1. NiRhAl2 (P3m1): r²SCAN D_calc 6.614 g/cm^3, avg. NN distance r_NN 2.445 angstrom, a 2.779 angstrom, c-axis length 8.091 angstrom, mean distance d_avg of the 12 nearest atoms from the Rh site 2.671 angstrom
2. VSe2 (vanadium(IV) selenide) (Pnma), lattice parameters set to HfSe2 values: SevenNet-l3i5 (machine-learned potential) min. optical phonon freq. at Γ (imag. as negative) 39.08 cm⁻¹
3. MgSO4 (anhydrous magnesium sulfate) (Pmn21): GGA-PBEsol G_Hill 46.37 GPa, aggregate Young's modulus Y (VRH) 116.2 GPa, total-energy difference E − E_Cmcm 28.26 meV atom⁻¹, Voigt-Reuss-Hill Poisson ratio ν_VRH 0.253, polycrystalline longitudinal sound velocity 6.709 km s⁻¹
4. ScTiCu4SiAl (P4/mmm): HSE calculated band gap 0.00 eV
5. Ba2MgCdZn2Se6 (C2/m): SOGGA m_e* 0.36 m_0
6. YScCdAg (P4mm): GGA-PBEsol near-Fermi-level density of states (DOS, window half-width ≈ 0.2 eV) 0.988 states/eV per atom, average Fermi velocity 2.889 10⁵ m/s, ħω_p (directional average) 3.725 eV, unscreened plasma energy in the basal plane 4.131 eV, ω_p ∥ c 2.739 eV, directionally averaged resistivity–mean free path product 13.58 10⁻¹⁶ Ω m²
7. GdYIr3Ga (R3m): GGA-PBEsol near-Fermi-level density of states (DOS, window half-width ≈ 0.4 eV) 0.637 states/eV per atom, degree of spin polarisation around E_F -0.37 %, frequency of the highest optical mode at Γ in the computed cell 278.0 cm⁻¹, largest atomic spin magnetic moment 6.970 μB, excess enthalpy over a mechanical mixture of R-3m Y2Ir3Ga and R-3m Gd2Ir3Ga 1.493 meV atom⁻¹
8. Ba3SrN4Cl2 (P1): r2SCAN+D3(BJ)-ATM calculated band gap 0.00 eV
9. MgTiAu4 (Cmmm): rVV10 near-Fermi-level density of states (DOS, window half-width ≈ 0.2 eV) 0.393 states/eV per atom
10. La2Ag2Al (Immm): HISS calculated band gap 0.00 eV
11. Pd3PtAg2S6 (P-3m1), under 8 GPa pressure: r²SCAN (remark: without LO-TO splitting) highest Γ-point phonon frequency 366 cm⁻¹
12. AuCoS2 (R-3m): SevenNet-l3i5 (machine-learned potential) elastic stiffness c44 24.43 GPa, Voigt-Reuss-Hill Poisson ratio ν_VRH 0.338, polycrystalline longitudinal sound velocity 4.190 km s⁻¹, polycrystalline transverse sound velocity 2.073 km s⁻¹, θ_D from the mean sound velocity 267.7 K